Simulation summary

orthorhombic Sr$_2$PtO$_4$ in Cmmm
functional: evGW0@r2SCAN
computed E$_g$: 3.2 eV

tetragonal NaAgGa$_2$Te$_4$ in I$\bar{4}$, under biaxial strain of -2.25% in the (001) plane, other dimensions fixed
functional: r2SCAN
computed E$_g$: 1.4 eV

tetragonal CsAgI$_2$ in P4/nmm, constrained to the CsAgBr$_2$ lattice
functional: HSE06
computed E$_g$: 2.1 eV

zinc-blende gallium mononitride, at 8 gigapascals
functional: HSE06
computed E$_g$: 3.3 eV
measured: GaN (zincblende, F-43m) at ambient pressure: band gap = 3.23 eV (298 K)

monoclinic CaZn$_2$PBr$_3$ in Pm
functional: HSE06
computed E$_g$: 2.8 eV

KAgSe in P4/nmm
functional: LDA
computed E$_g$: 0.3 eV

Ga6P3AsSb2 in P3m1
functional: HSE06
computed E$_g$: 0.3 eV

tetragonal Hf$_4$Fe in I4/m, at 6 gigapascals
functional: r2SCAN
computed E$_g$: 0.0 eV

orthorhombic SnPbGe$_2$ in Pmc2$_1$
functional: HSE06
computed E$_g$: 0.0 eV

rhombohedral Ga$_2$Al$_5$P$_4$Sb$_3$ in R3m
functional: SCAN+rVV10
remark: doubtful: the gap is so narrow that the bands may be crossed or inverted
computed E$_g$: 0.0 eV

Ti4ZrS5Se5 in P3m1
functional: HSE06
computed E$_g$: 0.0 eV

Ni2In-type MnPtGa
functional: LDA
computed E$_g$: 0.0 eV

cubic BeHg$_3$S$_4$ in P$\bar{4}$3m
functional: LDA
computed E$_g$: 0.2 eV

GeSn6C in P3m1, -1.2% biaxial strain in the (0001) plane
functional: HSE03
computed E$_g$: 0.0 eV

monoclinic Mg$_3$VO$_4$ in P2/c, -1.2% isotropic strain within the (100) plane
functional: PBEsol+DMFT
computed E$_g$: 3.3 eV

orthorhombic Sn$_2$OFBr in Cmme
functional: PBEsol+D3
computed E$_g$: 1.5 eV